Calculated properties

Crystal  Case  Theory  Remark  Result
reaction of Al(CH3)3 with CH3OH to form Al(CH3O)(CH3)2 and CH4 in the gas phase  -  ωB97M-V//ωB97X-D3(BJ)  this method missed its lab check on activation energies  activation enthalpy at 298 K (from separated reactants, singlet path) -21.6 kJ/mol
amorphous InGaZnO4 of low density (5.53 g/cm³)  O atom (bonded to 2 In and 1 Ga at 1.86 to 2.15 Å), defect-free, quenched sample 3  r2SCAN meta-GGA  such values missed their lab check; a learned potential made the glass; the sign means little, as η is near 1  quadrupole coupling C_Q of ¹⁷O 5.04 MHz; field-gradient asymmetry η 0.93